Computed values

monoclinic N4 Sm2 Tb1 Y1 (space group P2/m); DFT (r2SCAN); enthalpy of formation: -1.84 eV/atom
orthorhombic Mn1 Rb2 Se4 Sn1 (space group Fddd); r2SCAN+rVV10; enthalpy of formation: -1.02 eV/atom
tetragonal Cu6 Ge2 La1 (space group P4/mmm); DFT (r2SCAN); enthalpy of formation: -0.27 eV/atom
Ca3Y3Ge4 (space group Amm2); DFT (r2SCAN); enthalpy of formation: -0.79 eV/atom
orthorhombic Ag7 F5 Se1 (space group Cmcm); DFT (r2SCAN); enthalpy of formation: -0.93 eV/atom
orthorhombic Cu5 Ga1 La12 (space group Immm); DFT (r2SCAN); enthalpy of formation: -0.13 eV/atom
tetragonal Hf1 N1 Ti2 Zn1 (space group P4/mmm); DFT (r2SCAN); enthalpy of formation: -0.93 eV/atom
orthorhombic Au1 Mg1 O2 (space group Cmmm); DFT (r2SCAN); enthalpy of formation: -1.50 eV/atom
tetragonal Ag1 Dy1 Sb2 (space group P4/nmm); DFT (r2SCAN); enthalpy of formation: -0.70 eV/atom
FrLiCmO3 (space group Cmcm); DFT (r2SCAN); enthalpy of formation: -2.34 eV/atom
SrIr2Al2 (space group P4/nmm); DFT (r2SCAN); enthalpy of formation: -0.78 eV/atom
monoclinic Cu1 O9 Rh2 Sr4 (space group C2); r2SCAN+U; enthalpy of formation: -2.14 eV/atom
cubic Au3 Bi4 Pr3 (space group I-43d); r2SCAN+rVV10; enthalpy of formation: -0.87 eV/atom
orthorhombic Cl2 I1 K1 O2 (space group Cmcm); r2SCAN+rVV10; enthalpy of formation: -0.92 eV/atom
tetragonal Ag2 Ca1 Ge1 (space group P4/nmm); DFT (r2SCAN); enthalpy of formation: -0.33 eV/atom
orthorhombic Bi4 Ca4 Sr3 (space group Immm); r2SCAN+rVV10; enthalpy of formation: -0.95 eV/atom
monoclinic Cl2 F2 Rb1 Sb1 (space group P2/c); r2SCAN+rVV10; enthalpy of formation: -2.14 eV/atom
NaCaCl3 (space group R-3); r2SCAN+rVV10; enthalpy of formation: -2.53 eV/atom
Ba3GeSe4 (space group Pmn21); r2SCAN+rVV10; enthalpy of formation: -1.81 eV/atom
tetragonal Bi3 Rh4 Sn1 Sr2 (space group P-4m2); DFT (r2SCAN); enthalpy of formation: -0.52 eV/atom
antiperovskite Co₃SnC (space group Pm-3m); DFT (r2SCAN); enthalpy of formation: 0.15 eV/atom
cubic Fe2 Nb1 Si1 (space group Fm-3m); DFT (r2SCAN); enthalpy of formation: -0.26 eV/atom
tetragonal Ni2 S3 Sr1 (space group P4₁2₁2); DFT (r2SCAN); enthalpy of formation: -1.06 eV/atom
triclinic C₁₅H₁₂N₄O (space group P-1); r2SCAN+rVV10; enthalpy of formation: 0.01 eV/atom